Calculated properties

We ran GGA-PBE on a neutral O-site vacancy (site 2 of 4) in GaNbO$_4$ in Pmc2$_1$, orthorhombic (relative to the pure elements, supercell of 24 atoms) (remark: doubtful: it includes the strain energy of another functional's geometry) and found that its defect formation enthalpy ΔH$_f$ is 5.51 eV.
We ran EAM (force field) on a neutral monovacancy (site 1 of 2) in 4H-Ag (relative to the pure elements, supercell of 36 atoms) and found that its defect formation enthalpy ΔH$_f$ is 0.97 eV.
We ran r²SCAN on neutral Si on the Ge site (site 7 of 9) in Ge$_9$Si$_5$ in Cm, monoclinic (Ge-rich limit, 42-atom supercell) (remark: doubtful: it includes the strain energy of another functional's geometry) and found that its defect formation enthalpy ΔH$_f$ is -0.08 eV.
When a neutral Te-site vacancy (next to 2 Mg and 2 Zn) in MgZn$_2$Te$_3$ in Imm2, orthorhombic (relative to the pure elements, supercell of 30 atoms) is calculated with r²SCAN, the defect formation enthalpy ΔH$_f$ is 3.52 eV.